crystal & symmetry & case & theory & remark & substitution energy [eV] \\
\hline
Sr2SbBr & R-3m, #166 & Sn_Sb defect, 1 in 7 & r2SCAN & - & 2.21 \\
Cu2ZnSiS4 (copper zinc silicon sulfide) & Pmn21, #31 & W_Si defect, 1 in 4 & HSE06 & - & 2.33 \\
orthorhombic ruthenium diboride & - & Be_Ru defect, 1 in 8 & TM & doubtful: it includes the strain energy of another functional's geometry & 2.27 \\
Ta3Ru & Pm-3n, #223 & Mn_Ru defect, 1 in 8 & HSE06 & - & 3.37 \\